Calculated properties

ZrSi2 [Cmcm], Fe on Zr's site, rich limits set by the pure elements or spontaneous vacancies, ignoring other compounds by optB86b-vdW on r2SCAN geometries (remark: not checked against measurements; may not be converged with the cell's size) => solution energy (Zr-rich, Fe from bulk Fe) 3.26 eV, solution energy (Si-rich, Fe from bulk Fe) 1.25 eV
gas-phase dissociation V(NtBu)I3 → V(NtBu)I2 + I by r2SCAN-D4//ωB97X-D3(BJ) (remark: not checked against measurements; the double hybrid and the other functionals disagree) => bond dissociation energy at 0 K 2.48 eV
amorphous In-Ga-Zn oxide (In:Ga:Zn = 2:1:1), In atom (bonded to 6 O; 3.20 Å from the defect) at interstitial H (charge +1; as a hydroxyl; nearest metals In at 2.5 Å, In at 2.5 Å, Ga at 2.5 Å, Ga at 2.5 Å and In at 2.9 Å) by LAK on r2SCAN geometries (remark: such values missed their lab check, which had only other elements; a learned potential made the glass; the sign means little, as η is near 1) => quadrupole coupling C_Q of ¹¹⁵In 195 MHz
gas-phase formation of SnH2Cl2 and SiH3Cl from SnHCl3 and SiH4 via ligand exchange by PW6B95-D3(BJ)//ωB97X-D3(BJ) (remark: not checked against measurements) => reaction enthalpy at 298 K -7.2 kJ/mol
bare β-Ga2O3(010), C atom (in C4H10Al; bonded to 2 H, C and Al, and to Ga of the surface) of reacted AlEt3 (split into C4H10Al (on Ga and O) and C2H5 (on Ga)), coverage 0.73 per nm² by r2SCAN on r2SCAN+rVV10 geometries (remark: the surface is metastable, as it has a lower form; other products may be lower) => Bader charge of C (ground state) -0.70 e, Bader charge of C (with the core hole, counting its charge) -1.37 e, adsorbate's gain of Bader electrons with the core hole (which overstates the charge transfer) 0.28
amorphous HfO2 with 6.7 OH groups/nm², N atom (in C6H19AlN3; bonded to 2 C and Al) of reacted Al(NMe2)3 (turned into C6H19AlN3 (with H from the slab, on Hf and O)), coverage 0.84 per nm² by r2SCAN+rVV10 (remark: one small patch, and a learned potential made the glass; other products may be lower) => bond length N-C 1.44 Å, bond length N-Al 1.79 Å, height above the adsorbate-free surface's top heavy atom 3.0 Å
NbSi2 [P6222], C40 structure, in shear on (0001) along [01-10], other stresses relaxed by DFT-PBEsol => true shear stress (at 1.4% shear strain) 1.93 GPa, true shear stress (at 3.5% shear strain) 4.81 GPa, true shear stress (at 7% shear strain) 9.50 GPa, true shear stress (at 10.5% shear strain) 13.9 GPa, true shear stress (at 14% shear strain) 17.7 GPa, true shear stress (at 17.5% shear strain) 20.6 GPa
gaseous BeF2, name: beryllium difluoride by binary-encounter-Bethe (BEB) theory on Hartree-Fock orbitals with an ωB97M-V threshold (remark: this method missed its lab check; its ionization threshold is unsure) => peak total electron-impact ionization cross section 3.48 Å²
α-cristobalite SiO2(101) slab bearing 4.9 single silanols (≡Si-OH) per square nanometer of surface, band of the C-H stretch of CH2 bonded to C and N (the 2nd highest in wavenumber of 3 such; one mode per cell) at the reacting site after the step O-H* + SiMe3(NC4H8) → O-SiMe2(NC4H8)* + CH4, 1.6 nm² cell by rev-vdW-DF2 (remark: not checked against measurements; the product may have lower forms) => infrared intensity (per cell, field normal to the surface) 0.2 km/mol
monolayer of MoS2 with S replaced by Cl at 1.4 per nm², recoil ejection of MoCl from the surface, kick along the outward normal to the group MoCl as a whole with ligands that it shared with its neighbours, which has 5 Mo-S and 2 Cl-Mo bonds to the surface and whose Mo lies 1.77 Å below the highest atom, 1.40 nm² cell at 0 K by r2SCAN+rVV10 on r2SCAN geometries (remark: not checked against measurements) => frozen-atom removal energy (to take neutral MoCl far away with every atom frozen) 11.25 eV
oxidative addition reaction IrH(CO)3 + Si2H6 → IrH(SiH3)2(CO)3 in the gas phase by PBE0-D3(BJ)//ωB97X-D3(BJ) (remark: the same calculation in ωB97M-V missed its lab check on transition metals' reaction enthalpies) => reaction enthalpy at 298 K -150.7 kJ/mol
the reaction CH3CH2CHC* → CH3CHCHC* + H* on Co/Si-terminated CoSi2(110) by r2SCAN+rVV10//rev-vdW-DF2 (remark: the same calculation in rev-vdW-DF2 missed its lab check) => activation barrier from the adsorbed reactant 0.68 eV
Mo3Al [No. 223], Ta diffusion by exchange with a vacancy, on Mo's site, paired with a vacancy of Mo, rich limits set by the pure elements or spontaneous vacancies, ignoring other compounds by PBEsol on r2SCAN geometries (remark: the same calculation in r2SCAN missed its lab check; an upper bound; diffusion in real samples may be far faster) => activation energy of diffusion with equilibrium vacancies (Mo-rich) 6.88 eV, activation energy of diffusion with equilibrium vacancies (Al-rich) 6.56 eV
wurtzite gallium nitride [No. 186], Sc on the Ga site next to Li on the Ga site, charge 0, spin 1, about Cs symmetry, nucleus: Ga with 4 N at 1.93 to 1.94 Å, 1.94 Å from the atom with the most spin, mean of 2 alike by PBEsol on HSE06 geometries => quadrupole coupling eQVzz/h of ⁶⁹Ga 9.66 MHz, net spin on the atom (in its Voronoi cell) -0.001 electrons
gaseous [MgBr2]2, name: magnesium dibromide dimer by G0W0@ωB97X-D3(BJ)//ωB97X-D3(BJ) (remark: not checked against measurements) => binding energy of occupied level 8 (counted from the highest, with levels of like energy grouped) 23.2 eV, binding energy of occupied level 9 (counted from the highest, with levels of like energy grouped) 25.0 eV
periodic bulk crystal of MgF2 [P42/mnm], etch reaction MgF2(s) + H2O(g) → MgF(OH)(g) + HF(g) by HSE06-D3(BJ)//r2SCAN+rVV10 (remark: only r2SCAN+rVV10 has a lab check's verdict) => overall reaction energy per atom removed 4.88 eV